Computed values

Compound, Case, Method, Remark, Quadrupole coupling C_Q of ⁷¹Ga [MHz], Field-gradient asymmetry η
amorphous InGaZnO4, "Ga atom (bonded to 4 O; 3.61 Å from the defect) at interstitial H (charge -1; as H on metal; nearest metals In at 1.7 Å, Ga at 1.9 Å, Ga at 2.9 Å, In at 3.4 Å and In at 3.5 Å)", DFT (r2SCAN), "such values missed their lab check; a learned potential made the glass; usually not the lowest form at this charge; the sign means little, as η is near 1", -16.1, 0.99